Simulation summary

formula & space group & functional & remark & result \\
\hline
Rb2NaSnOF5 & I4mm & DFT (r2SCAN) & - & electron density of states mass 0.58 m_e; effective density of conduction states at 300 K 1.1e+19 per cm³; distance to the next conduction band 3.63 eV; hole mass 3.9 m_e; hole density of states mass 8.1 m_e; effective density of valence states at 300 K 5.8e+20 per cm³ \\
C18H18N4NiO6 & P-1 & r²SCAN+rVV10 & - & electrons per atom (filled shells, N 2p) 3.7; band centre from the valence band top (filled shells, N 2p) -5.90 eV; electrons per atom (filled shells, H 1s) 0.6; band centre from the valence band top (filled shells, H 1s) -6.90 eV; electrons per atom (filled shells, Ni 3d) 8.3; band centre from the valence band top (filled shells, Ni 3d) -1.44 eV \\
Ho2CuGe6 & Amm2, orthorhombic & DFT (r2SCAN) & - & unscreened plasma energy of free electrons 3.98 eV; least unscreened plasma energy over polarisations 2.92 eV; lowest plasmon 16.18 eV; plasmonic quality −ε1/ε2 at 633 nm 0.23; sunlight absorbed by an opaque piece 36 %; daylight through a 10 nm film 20 % \\
La8Ag2In & C2/m & DFT (r2SCAN) & - & reflectance (450 nm) 60 %; reflectance (550 nm) 67 %; reflectance (633 nm) 67 %; reflectance (650 nm) 67 % \\
SmLuS3 & Cmcm, orthorhombic & DFT (r2SCAN) & 4f levels left out & energy above hull 0.0 meV/atom; density 6.21 g/cm³ \\
SrZrBi & P4/nmm & r²SCAN+rVV10 & - & states at the Fermi level per eV per atom of its element (Sr 4d) 0.15; states at the Fermi level per eV per atom of its element (Zr 4d) 0.74; states at the Fermi level per eV per atom of its element (Bi 6s) 0.003; states at the Fermi level per eV per atom of its element (Bi 6p) 0.032 \\
MoCrFe4 & F-43m, cubic & DFT (r2SCAN) & - & field gradient Vzz (Mo) 0.00 ×10²¹ V/m²; field gradient Vzz (Cr) 0.00 ×10²¹ V/m²; field gradient Vzz (Fe) -5.92 ×10²¹ V/m²; field gradient's asymmetry (Fe) 0.00 \\
C14H13N3O2S & P-1, triclinic & r²SCAN+rVV10 & - & distance to the next valence band 0.00 eV \\
NaPuS2 & R-3m, rhombohedral & DFT (r2SCAN) & - & nearest neighbours (Pu–S) 2.81 Å; nearest neighbours (Na–S) 2.95 Å \\
ScZr2InC & P4/mmm, tetragonal & DFT (r2SCAN) & - & elastic constant (C11) 284 GPa; elastic constant (C12) 63.2 GPa; elastic constant (C13) 54.3 GPa; elastic constant (C33) 243 GPa; elastic constant (C44) 86.4 GPa; elastic constant (C66) 73.5 GPa \\
HgAs & R-3m, rhombohedral & hybrid DFT (HSE06) & - & calculated least direct gap 1.32 eV; calculated band gap with spin-orbit coupling 0.38 eV; calculated least direct gap with spin-orbit coupling 1.21 eV \\
ZnAl & R-3m, rhombohedral & DFT (r2SCAN) & - & plasma frequency 11.26 eV; rms Fermi velocity 16.3 ×10⁵ m/s; resistivity times mean free path 6.46 ×10⁻¹⁶ Ω m²; lowest plasma frequency 11.11 eV; highest plasma frequency 11.56 eV; resistivity times mean free path along best axis 6.25 ×10⁻¹⁶ Ω m² \\
Ni5AuGa4 & P4/mmm, tetragonal & DFT (r2SCAN) & - & elastic constant (C11) 199 GPa; elastic constant (C12) 167 GPa; elastic constant (C13) 168 GPa; elastic constant (C33) 198 GPa; elastic constant (C44) 97.0 GPa; elastic constant (C66) 92.3 GPa \\
Cr2Mn4Ga3N3 & C2/c, monoclinic & DFT (r2SCAN) & - & calculated band gap 0.00 eV \\
AgOF2 & C2, monoclinic & hybrid DFT (HSE06) & - & calculated least direct gap 2.51 eV \\
Ba6AgIn3 & P21/m, monoclinic & DFT (r2SCAN) & - & volume 40.2 Å³/atom \\
Y2Au4Al3 & Cmce & DFT (r2SCAN) & - & resistivity times mean free path along worst axis 47.1 ×10⁻¹⁶ Ω m² \\
RaIr4S8 & C2/m & r²SCAN shifted to the HSE06 gap & - & calculated onset above band gap 0.16 eV; onset of direct absorption at 10 per μm 2.36 eV; direct absorption at 589 nm 7.3 per μm; efficiency of an ideal solar cell 0.5 μm thick by direct absorption 25.8 % \\
Zn4Ga2Al3 & P3m1, trigonal & DFT (r2SCAN) & - & plasma frequency 9.52 eV; rms Fermi velocity 12.5 ×10⁵ m/s; resistivity times mean free path 7.27 ×10⁻¹⁶ Ω m²; lowest plasma frequency 9.40 eV; highest plasma frequency 9.76 eV; resistivity times mean free path along best axis 7.18 ×10⁻¹⁶ Ω m² \\
MnCoSi & P-62m & DFT (r2SCAN) & - & states at the Fermi level 0.51 per eV per atom \\
ScTi4Te8 & R-3m, rhombohedral & r²SCAN+rVV10 & - & calculated band gap with spin-orbit coupling 0.00 eV \\
La3InSb & Fmmm, orthorhombic & r²SCAN+rVV10 & - & states at Fermi level with spin-orbit coupling 0.56 per eV per atom \\
Mg5TeSe4 & P3m1, trigonal & r²SCAN+rVV10 & - & electron mass (in the ab plane) 0.23 m_e; electron mass (along c) 0.35 m_e \\
LiRuO4 & Cmcm, orthorhombic & DFT (r2SCAN) & - & Curie temperature 97 K; mean field temperature 156 K; Curie Weiss temperature 156 K; magnon bandwidth 157 meV \\
La2MgPt4Sn3 & P-4m2 & DFT (r2SCAN) & - & absorption of a small sphere in water (400 to 700 nm) 22 μm²/μm³; absorption of a small sphere in water (700 to 1350 nm) 7.5 μm²/μm³ \\
CaV2O4 & P1, triclinic & r²SCAN+U & - & nearest neighbours (V–O) 1.91 Å; nearest neighbours (Ca–O) 2.14 Å \\
Sc2RhCuAl4 & Amm2, orthorhombic & DFT (r2SCAN) & - & interband ε2 (0.5 eV) 46; interband ε2 (0.75 eV) 33; interband ε2 (1 eV) 33; interband ε2 (1.25 eV) 30; interband ε2 (1.5 eV) 30; interband ε2 (2 eV) 18 \\
Rb2Cu3NiF12 & R-3m, rhombohedral & r²SCAN+U & - & magnetisation 0.015 T; spin polarisation at Fermi level -52 % \\
Nd4Re2O11 & P42/n, tetragonal & DFT (r2SCAN) & - & distance to the next valence band 0.00 eV \\
Rb2CeTe3O12 & R-3m & r²SCAN shifted to the HSE06 gap & - & refractive index at long wavelengths 1.83; electronic permittivity 3.35; refractive index at 589 nm 1.88; birefringence at long wavelengths 0.049; birefringence at 589 nm 0.057; Abbe number 25 \\
ScCuAu4Zn2 & R-3m & DFT (r2SCAN) & - & states at the Fermi level per eV per atom of its element (Sc 3d) 0.81; states at the Fermi level per eV per atom of its element (Cu 3d) 0.095; states at the Fermi level per eV per atom of its element (Au 5d) 0.067; states at the Fermi level per eV per atom of its element (Zn 3d) 0.006 \\
Au7Ga & Fm-3m, cubic & DFT (r2SCAN) & - & bulk modulus 146 GPa \\